First-principles data

HSE12s gives Y3Sb2Se (C2/m) a calculated E_gap of 0.0 eV.

PBEsol gives NaBaAs (F-43m, cubic) (remark: doubtful) an average high-frequency dielectric constant of 6.918 and a static refractive index n(0) averaged over directions of 2.630.